Calculated properties

CuAgAsP3 (P21/c) by r2SCAN+rVV10 → ρ 5.27 g cm⁻³, cohesive energy of the solid 3.57 eV atom⁻¹
Ti3NbN4 (Cmmm) by r2SCAN meta-GGA → ρ 6.19 g cm⁻³, formation energy with respect to competing phases 54 meV/atom, cohesive energy of the solid 6.68 eV atom⁻¹, D(E$_{F}$) 0.42 per eV per atom
CaCu2SnGeTe4 (P1) by r2SCAN+rVV10 → ρ 5.79 g cm⁻³, formation energy with respect to competing phases 82 meV/atom, cohesive energy of the solid 3.56 eV atom⁻¹
K$_{2}$BaYSe$_{3}$Br (P2$_{1}$/m) by r2SCAN meta-GGA → ρ 3.97 g cm⁻³, formation energy with respect to competing phases 51 meV/atom, cohesive energy of the solid 4.17 eV atom⁻¹
K3LiSi4 (P21/c) by r2SCAN meta-GGA → ρ 1.62 g cm⁻³, formation energy with respect to competing phases 11 meV/atom, cohesive energy of the solid 3.02 eV atom⁻¹
Na$_{2}$BiNi$_{2}$V$_{3}$O$_{12}$ (I4$_{1}$/acd) by r2SCAN+U → ρ 5.00 g cm⁻³, formation energy with respect to competing phases -21 meV/atom
ScMnPd$_{2}$Sb$_{2}$ (P-4m2) by r2SCAN meta-GGA → ρ 7.44 g cm⁻³, formation energy with respect to competing phases 27 meV/atom, cohesive energy of the solid 4.21 eV atom⁻¹, D(E$_{F}$) 0.25 per eV per atom
Li$_{6}$Cu$_{16}$Si$_{7}$ (Fm-3m) by r2SCAN meta-GGA → ρ 5.53 g cm⁻³, formation energy with respect to competing phases -25 meV/atom, cohesive energy of the solid 3.82 eV atom⁻¹, D(E$_{F}$) 0.31 per eV per atom
LiZrSe$_{2}$ (P6$_{3}$/mmc) by r2SCAN meta-GGA → ρ 5.27 g cm⁻³, formation energy with respect to competing phases -26 meV/atom, cohesive energy of the solid 4.65 eV atom⁻¹
AlSbSe$_{3}$ (Cmc2$_{1}$) by r2SCAN+rVV10 → ρ 4.65 g cm⁻³, formation energy with respect to competing phases 32 meV/atom, cohesive energy of the solid 3.54 eV atom⁻¹
Na$_{3}$Al$_{3}$W$_{2}$O$_{12}$ (Ia-3d) by r2SCAN meta-GGA → ρ 5.15 g cm⁻³, formation energy with respect to competing phases 41 meV/atom, cohesive energy of the solid 5.86 eV atom⁻¹
Cr$_{9}$C$_{7}$N$_{2}$ (Amm2) by r2SCAN meta-GGA → ρ 6.61 g cm⁻³, formation energy with respect to competing phases 101 meV/atom, cohesive energy of the solid 5.33 eV atom⁻¹, D(E$_{F}$) 0.26 per eV per atom